crystal  symmetry  system  functional  work function [eV]
Sc2HfIn  P4/mmm  (110) surface, 6.9 Å film  HSE  3.8
Sc2SbSe  P-6m2  (11-20) surface, 3.9 Å film  mBEEF  4.3
CaAu2Al  R-3m  (11-20) surface, 6.7 Å film  SG4  3.0
Nb8Fe  Fmmm  (001) surface, 20.5 Å film  HSEsol  4.8